First-principles data

Task: estimate the r²SCAN molecular dynamics result for the Al recoil in hexagonal AlN (No. 186) (WZ, PKA coordinated by 4 N, 192 atoms, 0 K, recoil ≈3° off a bond axis and toward that neighbor, 3° to a PKA→bonded neighbor vector, 108° to c, impact parameter b = 0.1 Å for N 1.9 Å downrange) (remark: not checked against measurements).
Answer: energy stored in the relaxed damage (after a recoil of 20.6 eV) 8.74 eV

Task: estimate the r²SCAN result for the Si recoil in Si3N4 (β-Si3N4 crystal structure, CN = 4 (N), 182-atom box at 0 K, knocked away from a bond partner at ca. 3° to their bond axis, 68° from a direct hit on a bonded neighbour, inclined 87° to c, N atom 4.8 Å downrange at a lateral offset of 1.4 Å, single run with E_PKA = 39.1 eV) (remark: not checked against measurements).
Answer: energy stored in the relaxed damage 17.71 eV

Q: What does r²SCAN give for a recoiling Ge atom in SiGe (F-43m) (bonded to 4 Si, 144-atom cell at 0 K, kicked about 3° off [-1-1-1], 3° from pointing at a bonded neighbour, on a line that passes 0.1 Å from the Si atom 2.4 Å ahead, one trajectory after a recoil of 11.9 eV) (remark: not checked against measurements)?
A: The energy stored in the relaxed damage is 7.41 eV.

Q: What does HSE06 on r²SCAN geometries give for a recoiling Al atom in Al2O3 (corundum structure, bonded to 6 O, 190-atom cell at 0 K, kicked about 3° off the line of one of its bonds, towards that neighbour, 3° from pointing at a bonded neighbour, 115° from the c axis, on a line that passes 0.1 Å from the O atom 1.9 Å ahead, one trajectory after a recoil of 39.1 eV) (remark: not checked against measurements)?
A: The energy stored in the relaxed damage is 11.25 eV.

Q: What does HSE06 on r²SCAN geometries give for the Ge recoil in cubic Ge (No. 227) (144-atom simulation box at 0 K, one trajectory at recoil energy 27.1 eV, 4 bonded Ge neighbours, knock-on along [0.69 1 -0.38] at 54° to the direction towards one of them, Ge atom 4.5 Å forward along the recoil axis and 1.3 Å off it) (remark: not checked against measurements; may depend on the cell's size, as an interstitial ended nearer an image of its vacancy)?
A: The energy stored in the relaxed damage is 6.42 eV.

Q: What does HSE06 on r²SCAN geometries give for the C recoil in hexagonal SiC (No. 186) (polytype 4H, site: one of the inequivalent positions, coordination: 4 Si, cell: 192 atoms at 0 K, recoil direction: [0.59 -1 0.41 -0.04], angle to bonded-neighbor direction: 34°, impact parameter: 0.4 Å to C lying 3.0 Å ahead, recoil energy: 29.7 eV, one run) (remark: not checked against measurements)?
A: The energy stored in the relaxed damage is 11.96 eV.